Calculated properties

HSE06 gives H on O's site in ferroelectric LiNbO3 (space group R3c) (with the pure elements as reservoirs) (remark: not checked against measurements) a formation energy with Fermi level in mid gap of 1.75 eV, a most stable charge with Fermi level in mid gap of 3 e, a formation energy with Fermi level at valence band top (charge +3) of -6.09 eV, a formation energy with Fermi level at valence band top (charge +1) of 0.40 eV and a formation energy with Fermi level at valence band top (charge 0) of 4.78 eV.

r2SCAN with HSE06 band edges predicts that Si-site Mn in α-Si₃N₄ (space group P31c) (Wyckoff position 6c, 4-fold coordinated by N, mean distance 1.74 Å, elemental reservoirs) (remark: not checked against measurements) has a formation energy with Fermi level in mid gap of 2.87 eV and a most stable charge with Fermi level in mid gap of -1 e.

HSE06 gives Zn in an interstitial position in c-In₂O₃ (each chemical potential set to the energy per atom of the pure element) (remark: a lower state may be missing; not checked against measurements) a formation energy with Fermi level in mid gap of -0.55 eV, a most stable charge with Fermi level in mid gap of 2 e and a formation energy with Fermi level at valence band top (charge +2) of -3.15 eV.

rev-vdW-DF2 with HSE06 band edges gives W-site Ga in 2H-WSe₂ (each chemical potential set to the energy per atom of the pure element) (remark: not checked against measurements) a formation energy with Fermi level in mid gap of 3.46 eV and a most stable charge with Fermi level in mid gap of -1 e.

r2SCAN with HSE06 band edges gives Zr-site Ta in HfZrO₄ (space group Cmmm) (each chemical potential set to the energy per atom of the pure element) (remark: not checked against measurements) a formation energy with Fermi level in mid gap of 1.14 eV and a most stable charge with Fermi level in mid gap of 1 e.

r2SCAN with HSE06 band edges predicts that Bi on Ge's site in GeSi3 (space group P-4m2) (an ordered alloy, with the pure elements as reservoirs) (remark: not checked against measurements) has a formation energy with Fermi level in mid gap of 1.38 eV and a most stable charge with Fermi level in mid gap of 1 e.

r2SCAN+rVV10 with HSE06 band edges predicts that Cl in an interstitial position in 2H-MoTe₂ (space group P6₃/mmc) (each chemical potential set to the energy per atom of the pure element) (remark: a lower state may be missing; not converged with the cell's size; not checked against measurements) has a formation energy with Fermi level in mid gap of 1.05 eV and a most stable charge with Fermi level in mid gap of -1 e.

HSE06 predicts that P in an interstitial position in tetragonal BaTiO₃ (each chemical potential set to the energy per atom of the pure element) (remark: the perfect host is probably unstable at 0 K; a lower state may be missing; an unsure finite-size correction; not checked against measurements) has a formation energy with Fermi level in mid gap of 0.00 eV, a most stable charge with Fermi level in mid gap of 5 e and a formation energy with Fermi level at valence band top (charge +5) of -8.42 eV.

rev-vdW-DF2 with HSE06 band edges gives W-site Sr in 2H-WS₂ (each chemical potential set to the energy per atom of the pure element) (remark: not converged with the cell's size; a lower state may be missing; not checked against measurements) a formation energy with Fermi level in mid gap of 3.35 eV and a most stable charge with Fermi level in mid gap of -2 e.

rev-vdW-DF2 with HSE06 band edges gives Al in an interstitial position in Si₂ON₂ (space group Cmc2₁) (each chemical potential set to the energy per atom of the pure element) (remark: a lower state may be missing; not checked against measurements) a formation energy with Fermi level in mid gap of 3.42 eV and a most stable charge with Fermi level in mid gap of 1 e.

HSE06 predicts that Al-site Ge in α-Al₂O₃ (each chemical potential set to the energy per atom of the pure element) (remark: not checked against measurements) has a formation energy with Fermi level in mid gap of 5.01 eV, a most stable charge with Fermi level in mid gap of 1 e, a formation energy with Fermi level at valence band top (charge +1) of 0.95 eV, a formation energy with Fermi level at valence band top (charge -1) of 12.15 eV and a formation energy with Fermi level at valence band top (charge -3) of 27.66 eV.

rev-vdW-DF2 with HSE06 band edges gives interstitial As in rhombohedral YOF (space group R-3m) (with the pure elements as reservoirs) (remark: a lower state may be missing; not checked against measurements) a formation energy with Fermi level in mid gap of 6.36 eV and a most stable charge with Fermi level in mid gap of 1 e.

r2SCAN with HSE06 band edges gives interstitial Au in HfO2 (space group Pca21) (with the pure elements as reservoirs) (remark: a lower state may be missing; not checked against measurements) a formation energy with Fermi level in mid gap of 7.47 eV and a most stable charge with Fermi level in mid gap of 1 e.

rev-vdW-DF2 with HSE06 band edges gives Mg in an interstitial position in ZB GaAs (each chemical potential set to the energy per atom of the pure element) (remark: a lower state may be missing; not checked against measurements) a formation energy with Fermi level in mid gap of 1.31 eV and a most stable charge with Fermi level in mid gap of 2 e.

HSE06 gives W in an interstitial position in AlSb (space group F-43m) (each chemical potential set to the energy per atom of the pure element) (remark: a lower state may be missing; a hybrid suits this metal reservoir poorly; not checked against measurements) a formation energy with Fermi level in mid gap of 4.07 eV, a most stable charge with Fermi level in mid gap of 0.00 e, a formation energy with Fermi level at valence band top (charge +2) of 3.32 eV, a formation energy with Fermi level at valence band top (charge +1) of 3.47 eV and a formation energy with Fermi level at valence band top (charge 0) of 4.07 eV.

rev-vdW-DF2 with HSE06 band edges predicts that Ge-site Rh in zinc-blende GeSi (each chemical potential set to the energy per atom of the pure element) (remark: not checked against measurements) has a formation energy with Fermi level in mid gap of 0.36 eV and a most stable charge with Fermi level in mid gap of 0.00 e.

r2SCAN with HSE06 band edges predicts that Ar in an interstitial position in monoclinic ZrO₂ (space group P2₁/c) (each chemical potential set to the energy per atom of the pure element) (remark: a lower state may be missing; not checked against measurements) has a formation energy with Fermi level in mid gap of 6.31 eV and a most stable charge with Fermi level in mid gap of 0.00 e.

rev-vdW-DF2 with HSE06 band edges predicts that Ge on Se's site in zinc-blende ZnSe (space group F-43m) (with the pure elements as reservoirs) (remark: not checked against measurements) has a formation energy with Fermi level in mid gap of 3.57 eV and a most stable charge with Fermi level in mid gap of 0.00 e.

HSE06 gives O-site Cl in cubic Y₂O₃ (space group Ia-3) (each chemical potential set to the energy per atom of the pure element) (remark: a lower state may be missing; not checked against measurements) a formation energy with Fermi level in mid gap of 2.50 eV, a most stable charge with Fermi level in mid gap of 1 e, a formation energy with Fermi level at valence band top (charge +1) of -0.32 eV, a formation energy with Fermi level at valence band top (charge 0) of 4.55 eV and a formation energy with Fermi level at valence band top (charge -1) of 10.04 eV.

r2SCAN+rVV10 with HSE06 band edges predicts that Se-site F in As₂Se₃ (space group C2/m) (4i Wyckoff site, 3 As neighbours, mean distance 2.64 Å, chemical potentials set to the elemental phases) (remark: not checked against measurements) has a formation energy with Fermi level in mid gap of -2.15 eV and a most stable charge with Fermi level in mid gap of 1 e.

HSE06 predicts that Mg in an interstitial position in ZnInGaO₄ (space group R3m) (each chemical potential set to the energy per atom of the pure element) (remark: a lower state may be missing; not checked against measurements) has a formation energy with Fermi level in mid gap of -2.70 eV, a most stable charge with Fermi level in mid gap of 2 e and a formation energy with Fermi level at valence band top (charge +2) of -5.74 eV.

rev-vdW-DF2 with HSE06 band edges gives Ge on Mg's site in rutile MgF2 (space group P42/mnm) (with the pure elements as reservoirs) (remark: not checked against measurements) a formation energy with Fermi level in mid gap of 5.61 eV and a most stable charge with Fermi level in mid gap of 0.00 e.

HSE06 gives interstitial Mo in B4C (space group Cm) (with the pure elements as reservoirs) (remark: a lower state may be missing; a hybrid suits this metal reservoir poorly; not checked against measurements) a formation energy with Fermi level in mid gap of 6.79 eV, a most stable charge with Fermi level in mid gap of 0.00 e, a formation energy with Fermi level at valence band top (charge +2) of 4.11 eV, a formation energy with Fermi level at valence band top (charge +1) of 5.35 eV, a formation energy with Fermi level at valence band top (charge 0) of 6.79 eV and a formation energy with Fermi level at valence band top (charge -1) of 9.45 eV.

r2SCAN with HSE06 band edges predicts that Mo in an interstitial position in alpha-Ga₂O₃ (each chemical potential set to the energy per atom of the pure element) (remark: a lower state may be missing; an unsure finite-size correction; the guest may have taken a host atom's site; not checked against measurements) has a formation energy with Fermi level in mid gap of 1.15 eV and a most stable charge with Fermi level in mid gap of 4 e.

HSE06 predicts that Ga-site Ca in hexagonal GaN (each chemical potential set to the energy per atom of the pure element) (remark: a lower state may be missing; not checked against measurements) has a formation energy with Fermi level in mid gap of 1.47 eV, a most stable charge with Fermi level in mid gap of -1 e, a formation energy with Fermi level at valence band top (charge +1) of 2.50 eV, a formation energy with Fermi level at valence band top (charge 0) of 2.66 eV and a formation energy with Fermi level at valence band top (charge -1) of 3.08 eV.

HSE06 predicts that Cl in an interstitial position in Si₂CN₄ (space group Aea2) (each chemical potential set to the energy per atom of the pure element) (remark: a lower state may be missing; not checked against measurements) has a formation energy with Fermi level in mid gap of 0.97 eV, a most stable charge with Fermi level in mid gap of -1 e, a formation energy with Fermi level at valence band top (charge +1) of 0.89 eV, a formation energy with Fermi level at valence band top (charge 0) of 2.10 eV and a formation energy with Fermi level at valence band top (charge -1) of 3.88 eV.

HSE06 predicts that Mo-site Rh in molybdenite (MoS₂) (space group P6₃/mmc) (each chemical potential set to the energy per atom of the pure element) (remark: a hybrid suits this metal reservoir poorly; not checked against measurements) has a formation energy with Fermi level in mid gap of 3.88 eV, a most stable charge with Fermi level in mid gap of -1 e, a formation energy with Fermi level at valence band top (charge +1) of 3.65 eV, a formation energy with Fermi level at valence band top (charge 0) of 3.93 eV and a formation energy with Fermi level at valence band top (charge -1) of 4.60 eV.

r2SCAN with HSE06 band edges predicts that O-site Si in rutile TiO₂ (space group P4₂/mnm) (each chemical potential set to the energy per atom of the pure element) (remark: an unsure finite-size correction; not checked against measurements) has a formation energy with Fermi level in mid gap of -3.61 eV and a most stable charge with Fermi level in mid gap of 6 e.

HSE06 predicts that substitutional Sn in diamond-cubic Ge (each chemical potential set to the energy per atom of the pure element) (remark: an unsure finite-size correction; not checked against measurements) has a formation energy with Fermi level in mid gap of 0.32 eV, a most stable charge with Fermi level in mid gap of 0.00 e and a formation energy with Fermi level at valence band top (charge 0) of 0.32 eV.

r2SCAN with HSE06 band edges predicts that Sn on Al's site in Al7BN8 (space group Cm) (an ordered alloy, on the 4b site with 4 N neighbours at a mean 1.90 Å, with the pure elements as reservoirs) (remark: not checked against measurements) has a formation energy with Fermi level in mid gap of 4.11 eV and a most stable charge with Fermi level in mid gap of 1 e.

rev-vdW-DF2 with HSE06 band edges gives Na in an interstitial position in wurtzite ZnO (each chemical potential set to the energy per atom of the pure element) (remark: a lower state may be missing; not checked against measurements) a formation energy with Fermi level in mid gap of 0.04 eV and a most stable charge with Fermi level in mid gap of 1 e.

rev-vdW-DF2 with HSE06 band edges predicts that Li on C's site in C (space group Fd-3m) (with the pure elements as reservoirs) (remark: not checked against measurements) has a formation energy with Fermi level in mid gap of 7.88 eV and a most stable charge with Fermi level in mid gap of -1 e.